{"compound": "CaIn4Sn", "space_group": "Cmcm", "method": "r²SCAN", "shear modulus [GPa]": 10.0, "Young's modulus [GPa]": 27.8, "Poisson ratio": 0.39, "density [g/cm³]": 6.49, "hydrostatic bulk modulus [GPa]": 42.4, "universal anisotropy index": 3.2}
{"compound": "tetragonal CaSiP2", "space_group": "P4_12_12", "method": "r²SCAN", "shear modulus [GPa]": 37.7, "Young's modulus [GPa]": 94.7, "Poisson ratio": 0.26, "density [g/cm³]": 2.55, "hydrostatic bulk modulus [GPa]": 64.6, "universal anisotropy index": 0.63}